Simulation summary

orthorhombic V2RuCoSi2 (100) in Pmn21, No. 31, 7.4 Å thick layer by BLYP (remark: doubtful: it includes the strain energy of another functional's geometry) → specific surface energy 1.82 J/m²
monoclinic TaVO5 (010) in P21/m, No. 11, 7.5 Å thick layer by PBE → specific surface energy 0.47 J/m²